Computed values

compound	symmetry	case	functional	calculated band gap [eV]
AlAs4Ga5Sb2	P3m1, #156	-	r2SCAN0	1.2
ClCr2ISe2	Pmm2, #25	(001) biaxial strain, ε = +1%	PBEsol+DMFT	0.6